DFT results

ZrHfBa$_2$O$_6$ (Fm-3m) | r2SCAN | effective mass of electrons 0.54 m_0
FeBaK$_2$O$_4$ (I-4) | r2SCAN+U | effective mass of electrons 6.00 m_0
CeLiRb$_2$I$_6$ (Fm-3m) | r2SCAN+U | effective mass of electrons 29.00 m_0
Sn$_2$AgYSe$_4$ (P2/m) | r2SCAN+rVV10 | effective mass of electrons 0.44 m_0
PbLiRbBr$_4$ (P2$_1$/m) | r2SCAN+rVV10 | effective mass of electrons 1.50 m_0
Sr2CuTaO6 (C2/m) | r2SCAN | effective mass of electrons 0.69 m_0
MgIn2(BO3)2 (P-1) | r2SCAN | effective mass of electrons 0.85 m_0
WRbSbO$_6$ (Ima2) | r2SCAN | effective mass of electrons 2.10 m_0
FrSiH$_3$ (Pnma) | r2SCAN | effective mass of electrons 0.65 m_0
CrI$_2$ (C2/m) | r2SCAN+U+rVV10 | effective mass of electrons 1.80 m_0
BaFe$_3$C$_4$O$_{12}$ (R3) | r2SCAN+U | effective mass of electrons 11.00 m_0
W$_2$VTlO$_8$ (P-3m1) | r2SCAN+U | effective mass of electrons 26.00 m_0
C12H10Br2CdN4S2 (C2/c) | r2SCAN+rVV10 | effective mass of electrons 25.00 m_0
PbAg$_2$F$_4$ (I4$_1$/amd) | r2SCAN | effective mass of electrons 1.50 m_0
Na2PuBr6 (Pnnm) | r2SCAN+rVV10 | effective mass of electrons 27.00 m_0
KB$_{21}$H$_{18}$ (C2) | r2SCAN | effective mass of electrons 3.80 m_0
PaCrS$_4$ (C2/c) | r2SCAN | effective mass of electrons 3.40 m_0
RbKTe (F-43m) | r2SCAN+rVV10 | effective mass of electrons 0.32 m_0
Sc$_2$YK$_3$Se$_6$ (C2/m) | r2SCAN+rVV10 | effective mass of electrons 0.70 m_0
SnI4 (P-43m) | r2SCAN+rVV10 | effective mass of electrons 0.30 m_0
Cs2Cu2AuI6 (C2/m) | r2SCAN+rVV10 | effective mass of electrons 0.72 m_0
vacancy-ordered double perovskite Cs2SnBr6 (Fm-3m) | r2SCAN+rVV10 | effective mass of electrons 0.38 m_0
C$_{11}$H$_{18}$F$_3$NO$_3$ (P2$_1$/m) | r2SCAN+rVV10 | effective mass of electrons 44.00 m_0
C11H11BrO2 (P-1) | r2SCAN+rVV10 | effective mass of electrons 11.00 m_0